Calculated properties

crystal	space group	system	experimental value	theory	remark	VBM depth below vacuum [eV]
cubic BaF2	Fm-3m	(111) surface, 3.6 Å film	-	LDA	-	7.5
cubic lanthanum oxide fluoride(110) surface	F4̄3m, no. 216	4.1 Å slab	-	HSE06@PBE	-	6.5
In2SeS	R3m	sheet, 4 layers	-	rVV10	doubtful	6.0
aluminium trichloride	C2/m, no. 12	isolated sheet, 1-layer	-	LDA	-	8.1
HfSSe	P6₃mc, no. 186	isolated sheet, 1-layer	-	PBE+D3(BJ)	-	6.5
α-quartz SiO2	P3121	(0001) surface, 5.5 Å film	SiO2 (amorphous): ionisation energy 9.4 eV	BLYP	-	8.2
Cd4SSeTe2	R3m	(11-20) surface, 4.4 Å film	-	PBEsol	-	5.6
Hf₂SnS₆	C2/m, no. 12	isolated sheet, 2-layer stack	-	HSE06@PBE	-	7.1
titanium orthosilicate(100) surface	Cmmm, no. 65	9.4 Å slab	-	r2SCAN	-	7.8
RhTaO₄(110) surface	I4₁md, no. 109	7.1 Å slab	-	HSE06@PBE	-	7.6
carbon(101̄1) surface	R3̄, no. 148	H-terminated 10.3 Å slab	-	HSE06@PBE	-	4.6
Ca₄SiGe(101) surface	P4/mmm, no. 123	8.2 Å slab	-	PBE0@PBE	-	3.4
rock-salt lead monotelluride(001) surface	Fm3̄m, no. 225	12.9 Å slab	PbTe (Fm-3m): ionisation energy 4.9 eV (photoemission threshold)	HSE06@PBE	-	4.8
aluminum orthoniobate(100) surface	Cmmm, no. 65	9.5 Å slab	-	HSE06	-	7.3
In3Ga3Se4Te2	Cm	sheet, 2 layers	-	LDA	doubtful	5.5
TiSn₃S₇Se	-	neutral V_Sn (next to 5 S and 1 Se) in a sheet, 36-atom supercell	-	r2SCAN	doubtful	6.1